{"formula": "Mg₅CuNi₂O₈", "sg": "P4/mmm, tetragonal", "case": "neutral V_Mg (site 1 of 2), 32-atom cell", "xc": "r2SCAN", "remark": "doubtful", "mean outward displacement of first-shell atoms from the defect site [Å]": 0.142, "maximum host-atom displacement Δr_max [Å]": 0.229}
{"formula": "NbTi2SnS8", "sg": "C2", "case": "Zr substituting for Ti (site 1 of 2), 1 in 8", "xc": "HSEsol", "density of states within about 0.4 eV of the Fermi energy [states/eV per atom]": 0.228}
{"formula": "MgVO3", "sg": "Cmcm", "case": "Fe substituting for V, 1 in 8", "xc": "PBEsol", "total magnetization of the cell [μ_B]": 11, "max. atomic spin moment ms [μ_B]": 3.538}
{"formula": "Ru₄NiAl₂Ge₃", "sg": "Cm, monoclinic", "xc": "r2SCAN", "volume [Å^3/atom]": 13}
{"formula": "RhCo3", "sg": "Pm-3m", "xc": "r2SCAN", "remark": "doubtful", "volume [Å^3/atom]": 12}
{"formula": "BaSi2", "sg": "P4332", "xc": "optB88-vdW", "calculated occupied-unoccupied gap [eV]": 0.035}
{"formula": "Al₅NP₄", "sg": "Imm2, orthorhombic", "xc": "r2SCAN", "mass per unit volume [g/cm³]": 2.515, "average nearest-neighbor distance [Å]": 2.184, "unit-cell edge length a [Å]": 3.703, "unit cell dimension b [Å]": 18.75, "lattice parameter c [Å]": 5.189, "average distance from Al to the nearest atom [Å]": 2.118}
{"formula": "RbAgHgTe₂", "sg": "C2/m, monoclinic", "xc": "mBEEF", "remark": "doubtful", "me* [m_0]": 0.22}
{"formula": "VBiO₃", "sg": "Pnma, orthorhombic", "case": "(100) surface plane, 5.6 Å film", "xc": "r2SCAN", "ionisation energy [eV]": 3.8}
{"formula": "In₃Ga₄As₇", "sg": "P1, triclinic", "xc": "HSE06", "calculated widest gap in the density of states around EF [eV]": 0.760, "calculated occupied-unoccupied gap [eV]": 0.760}
{"formula": "Rb₂AuBi", "sg": "Cmcm, orthorhombic", "case": "Mn_Au, 1 in 8", "xc": "MACE-MPA-0 (machine-learned potential)", "substitution energy E_sub [eV]": 1.5}
{"formula": "RbKSb₂S₄", "sg": "C2, monoclinic", "case": "(100) surface plane, 11.4 Å film", "xc": "r2SCAN", "calculated energy band gap [eV]": 2.0}
{"formula": "LaPd₄Ge₂", "sg": "P4₂/mnm, tetragonal", "xc": "PBEsol", "K0 [GPa]": 146}
{"formula": "L12 Fe₃Ge", "case": "Sc_Fe, 1 in 24", "xc": "SOGGA", "density of states within about 0.4 eV of the Fermi energy [states/eV per atom]": 0.872, "spin polarisation near the Fermi level [%]": -33.41, "total magnetization of the cell [μ_B]": 50.96, "max. atomic spin moment ms [μ_B]": 2.354}
{"formula": "Hf₅ZrCo₄", "sg": "P4/mmm, tetragonal", "case": "Ni_Co (14-fold site), 1 in 16", "xc": "PBEsol", "unit-cell edge length a [Å]": 3.140, "lattice parameter c [Å]": 16.62, "average nearest-neighbor distance at the 14-coordinate dopant site [Å]": 2.886, "ΔV_atom/V_atom [%]": 0.074}
{"formula": "Cs₃YF₆", "sg": "P1̄, triclinic", "case": "neutral V_F (site 3 of 3), 30-atom cell, from the pure elements", "xc": "SevenNet-0 (machine-learned potential)", "ΔEf [eV]": 4.5}
{"formula": "HfPtPd₂Te₈", "sg": "P3m1, trigonal", "case": "neutral Pd_Te (site 2 of 8), 36-atom cell", "xc": "r2SCAN", "density of states within about 0.4 eV of the Fermi energy [states/eV per atom]": 0.351}
{"formula": "Mg₂Cd₄SSe₅", "sg": "P1, triclinic", "xc": "PBEsol+D3(BJ)", "directionally averaged hole effective mass (harmonic mean) [m_0]": 0.390, "mixing energy relative to Cd₆SSe₅ and Mg₆SSe₅ in the P31m structure [meV per atom]": 2.976}
{"formula": "Pd5Au3", "sg": "Cmmm", "xc": "r2SCAN+rVV10", "volume [Å^3/atom]": 16}
{"formula": "BiSb₅Se₆Te₃", "sg": "P1, triclinic", "case": "neutral V_Te (next to 1 Bi and 5 Sb), 30-atom cell, from the pure elements", "xc": "HSE06+D3(BJ)", "remark": "doubtful: it includes the strain energy of another functional's geometry", "ΔEf [eV]": 1.8}
{"formula": "Hf6Zr2CN7", "sg": "Pmmm", "case": "P substituting for N (site 5 of 5), 1 in 14", "xc": "SevenNet-l3i5 (machine-learned potential)", "substitution energy E_sub [eV]": 2.4}
{"formula": "Sr₄Zn", "sg": "I4/m, tetragonal", "case": "(101) surface plane, 14.9 Å film", "xc": "vdW-DF3-opt1", "remark": "doubtful: it includes the strain energy of another functional's geometry", "surface energy σ [J/m2]": 0.6}
{"formula": "L12 Pd3Sn", "sg": "Pm-3m", "case": "Pb substituting for Sn, 1 in 8", "xc": "LDA", "calculated occupied-unoccupied gap [eV]": 0.000}
{"formula": "Fe₂CoB₂", "sg": "P4/mbm, tetragonal", "xc": "BEEF-vdW", "remark": "doubtful: it includes the strain energy of another functional's geometry", "formation energy from the elements [eV atom⁻¹]": -0.2}
{"formula": "NiPO₄", "sg": "I4₁md, tetragonal", "xc": "TM", "directionally averaged hole effective mass (harmonic mean) [m_0]": 2.308, "max. atomic spin moment ms [μ_B]": 0.918}
{"formula": "MgHg₂S₃", "sg": "Imm2, orthorhombic", "xc": "optB86b-vdW", "directionally averaged hole effective mass (harmonic mean) [m_0]": 0.220}
{"formula": "Ag2Cu3", "sg": "P4/nmm", "xc": "r2SCAN+rVV10", "density of states within about 0.4 eV of the Fermi energy [states/eV per atom]": 0.283}
{"formula": "GeSiC", "sg": "P1, triclinic", "case": "Sb_Ge (site 3 of 4), 1 in 8", "xc": "HISS", "remark": "doubtful: the cell isn't fully relaxed", "density of states within about 0.4 eV of the Fermi energy [states/eV per atom]": 0.066}
{"formula": "Pd3Pt9Al4", "sg": "Amm2", "xc": "PET-OMat-S (machine-learned potential)", "K0 [GPa]": 196}
{"formula": "MgPb4S4Se", "sg": "Imm2", "case": "(100) surface, 4.1 Å film", "xc": "HSE06", "EA [eV]": 2.7}
{"formula": "CaMgP", "sg": "I4/mmm, tetragonal", "xc": "LDA", "Voigt–Reuss–Hill shear modulus [GPa]": 49.76, "isotropic Young's modulus in the Voigt–Reuss–Hill (VRH) scheme [GPa]": 118.5, "elastic modulus C11 [GPa]": 121.0, "elastic modulus C12 [GPa]": 49.70, "elastic modulus C13 [GPa]": 21.61, "elastic modulus C33 [GPa]": 146.7}
{"formula": "HgBiAs", "sg": "P3m1, trigonal", "case": "(112̄0) surface plane, 8.2 Å film", "xc": "PBEsol", "EA [eV]": 4.0}